Computed values

When ordered Sn0.5Si1.5GeC (space group P3m1) is calculated with rev-vdW-DF2, the average DOS within approximately ±0.4 eV of the Fermi level is 0.258 states/eV per atom.

We ran PBEsol on ordered Sn0.5Si2.5Ge2C (space group Cm) and found that its average DOS within approximately ±0.4 eV of the Fermi level is 0.066 states/eV per atom.

When Al6N5P (space group P3m1) (-1% biaxial strain in the (0001) plane) is calculated with PBE, the average DOS within approximately ±0.4 eV of the Fermi level is 0.093 states/eV per atom.

We ran PBEsol on Zr2Mo5CrN8 (space group P2/m) (+2.4% biaxial strain in the (001) plane) and found that its average DOS within approximately ±0.4 eV of the Fermi level is 0.471 states/eV per atom, its spin polarisation of the electronic states near the Fermi level is 1.51 % and its ⟨σ_∥⟩ (tension positive) is 12.15 GPa.